{"compound": "Ga2Al2P3As", "space_group": "Amm2", "method": "HSE06@PBE", "calculated direct band gap [eV]": 2.168}
{"compound": "MgCdTe2", "space_group": "P3m1", "system": "(0001) in-plane biaxial strain of -1.5%", "method": "HSE06@PBE", "calculated direct band gap [eV]": 2.140}
{"compound": "Mo2SSe2Te", "space_group": "P3m1", "system": "(0001) in-plane biaxial strain of -0.8%", "method": "PBE0@PBE", "calculated direct band gap [eV]": 2.199}
{"compound": "Cd2HgS2Se", "space_group": "P3m1", "system": "at a pressure of 1 GPa", "method": "AM05", "remark": "doubtful: the differences between the cells may be largely numerical noise or rounding", "calculated direct band gap [eV]": 0.181}
{"compound": "YGa2AlN4", "space_group": "P-42m", "method": "HSE06@PBE", "calculated direct band gap [eV]": 3.183}
{"compound": "ScAlN2", "space_group": "P-3m1", "method": "r2SCAN0", "calculated direct band gap [eV]": 3.559}
{"compound": "LiZnF3", "space_group": "Cmcm", "system": "at a pressure of 16 GPa", "method": "PW91", "calculated direct band gap [eV]": 5.403}
{"compound": "CaSnPbCl6", "space_group": "P312", "system": "+2.4% biaxial strain in the (0001) plane, other dimensions held", "method": "revTPSS", "calculated direct band gap [eV]": 3.047}